When a substitutional Re impurity at the Al site in sapphire (aluminum(III) oxide) (1 × 10^20 defects per cm^3, each with charge +1 and 3 unpaired electrons, no phonon scattering by free carriers) is calculated with PBEsol (partly with r²SCAN force constants) + T-matrix and Boltzmann transport (remark: the same calculation in r2SCAN missed its lab check on dopants that give free carriers; the defect's scattering is probably a little low; leaves out scattering by the defect's spin or reorientation), the mean phonon-defect scattering rate from the force-constant change alone (2 THz) is 0.37 ns⁻¹, the mean phonon-defect scattering rate from the force-constant change alone (3 THz) is 2.0 ns⁻¹, the mean phonon-defect scattering rate from the force-constant change alone (4 THz) is 6.3 ns⁻¹, the mean phonon-defect scattering rate from the force-constant change alone (6 THz) is 30 ns⁻¹, the mean phonon-defect scattering rate from the force-constant change alone (8 THz) is 50 ns⁻¹ and the mean phonon-defect scattering rate from the force-constant change alone (12 THz) is 110 ns⁻¹.
We ran r²SCAN+rVV10 on the band of the twist of SiH2 bonded to two O (one mode per cell) at the reacting site after the step O-SiH3* + H2O → O-SiH2(OH)* + H2 (earlier: SiH3(NiPr2) binds at O-H and loses NiPr2 as HNiPr2) on OH-terminated α-cristobalite SiO2(101) with 4.9 single Si-OH groups per nm² (1.6 nm² supercell) (remark: not checked against measurements; the product may have lower forms) and found that its infrared intensity (per cell, field normal to the surface) is 2.9 km/mol.
When methoxo(methyl)bis(methylcyclopentadienyl)hafnium adsorbed on a full inhibitor layer of butylphosphonic acid (bound by BuPO3H2 + OH* → PC4H10O3* + H2O; 3.3 per nm²) on amorphous HfO2 with 6.7 OH per nm² (1.19 nm² cell) is calculated with rev-vdW-DF2//r²SCAN+rVV10 (remark: not checked against measurements; one patch of a glass that a learned potential made), the molecular adsorption energy (negative if bound) is -0.81 eV.
We ran HSE06 on r²SCAN+rVV10 geometries on tetragonal (P42/nmc) HfO2 with N on 6.25% of the anion sites and compensating vacancies on 3.12% of the O sites (stress-free, Hf32O58N4 cell) (remark: the same calculation in r2SCAN+rVV10 missed its lab check; the tetragonal cell is distorted, and is tetragonal only on average) and found that its energy relative to the polar Pca21 phase is 18.0 meV per formula unit.
When the gas-phase dissociation BMe(AsH3) → BMe + AsH3 is calculated with ωB97M-V//ωB97X-D3(BJ) (remark: not checked against measurements; a ground state's spin is unsure), the bond dissociation energy at 0 K is 0.01 eV.
When the reaction [C2H5O]* + Ru(tmm)(CO)3 → [C2H5O]Ru(tmm)(CO)2* + CO (Ru(tmm)(CO)3 = tricarbonyl(trimethylenemethane)ruthenium) at a full inhibitor layer of ethanol (bound by EtOH + OH* → C2H5O* + H2O; 4.1 per nm²), less one molecule per cell, on a-TiO2 slab with 4.1 surface OH per nm² (1.46 nm² surface unit cell) is calculated with optB88-vdW//r²SCAN+rVV10 (remark: not checked against measurements; one patch of a glass that a learned potential made), the reaction energy (from the separated reactants to the adsorbed products) is 0.13 eV and the reaction energy (from the separated reactants to the separated products) is 0.39 eV.
We ran B3LYP-D4/C-PCM with 12 explicit outer waters on aqueous [Ba(C2H6O7P2)(H2O)6] (capped square antiprismatic, singlet, ligand bound by 1 alcohol OH and 2 phosphoryl O, protonated at coordinated alcohol O and phosphoryl O ×2; ligand, in any protonation state: 1-hydroxyethane-1,1-diphosphonate) and found that its mean bond length from Ba to the ligand's phosphoryl O is 2.841 Å, its mean bond length from Ba to the ligand's alcohol OH is 2.818 Å, its mean bond length from Ba to water is 2.901 Å, its number of hydrogen bonds donated to the outer waters is 9 and its number of hydrogen bonds accepted from the outer waters is 9.
When the gas-phase electron-impact dissociative ionization RuCl2(NH2) + e⁻ → NH2⁺ + RuCl2 + 2e⁻ is calculated with r²SCAN-D4//ωB97X-D3(BJ) (remark: not checked against measurements), the thermochemical threshold energy at 0 K is 13.36 eV.
When CH3I(ads) on TiN(100) with N/Ti termination is calculated with rev-vdW-DF2 (remark: this method missed its lab check), the adsorption energy (negative if bound) is -0.53 eV and the formation energy (against CH4(g), HI(g) and H2(g)) is 0.13 eV.
When silicon on a rhodium site at an antiphase domain boundary lying on (110) in rhodium aluminide in Pm-3m, cubic (R = 1/2[1-11], after in-plane sliding away from the ideal structure) is calculated with r2SCAN meta-GGA, the Bader charge of Si (on the site nearest the fault plane) is -0.94 e, the distance from Si to its nearest atom (on the site nearest the fault plane) is 2.523 Å, the Bader charge of Si (far from the fault) is -1.22 e, the distance from Si to its nearest atom (far from the fault) is 2.619 Å and the relaxation volume (far from the fault) is 3.1 Å³.
When the reaction N-SiH2(NHtBu)* + NH3 → N-SiH2(NH2)* + tBuNH2 (co-reactant's ligand exchange; following N-H* + SiH2(NHtBu)2 → N-SiH2(NHtBu)* + tBuNH2; the grafted Si is bonded to one NH of the surface) on β-Si3N4(0001) terminated with 6.0 NH2 and 6.0 NH groups per nm² (surface cell area 1.50 nm²) is calculated with r²SCAN+rVV10 (remark: not checked against measurements), the adsorption energy before reaction (negative if bound) is -0.37 eV, the reaction energy (from the separated reactants to the separated products) is 0.09 eV, the reaction energy (from the separated reactants to the adsorbed products, before desorption) is -0.47 eV and the desorption energy of the gaseous product is 0.56 eV.
When the reaction SiH4* + Cl* → SiH3* + HCl* on Si-terminated C54-TiSi2(111) precovered with 10.3 Cl per nm² (1.36 nm² surface supercell) is calculated with optB88-vdW//rev-vdW-DF2 (remark: the same calculation in rev-vdW-DF2 missed its lab check on clean surfaces' barriers; the surface itself rearranges; the layer rearranges into a lower form than its reference; an adsorbed state may be short-lived; the layer has a lower arrangement that the search missed; the layer rearranges into a higher form than its reference, and a lower one may exist; may include a further rebuilding of the surface; a lower path may have been missed; only an estimate, as no saddle converged), the reverse activation barrier from the separately adsorbed products is 1.39 eV.